## PtSi2 (Pnnm)
PBEsol + SOC results
vF,rms: 0.51 ×10⁶ m/s
ħω_ln: 18 meV
α²F(ω)/ω-weighted RMS phonon energy: 26 meV
λ⟨(ħω)²⟩: 270 meV²
λ-weighted median phonon energy: 18 meV
maximum phonon energy: 56 meV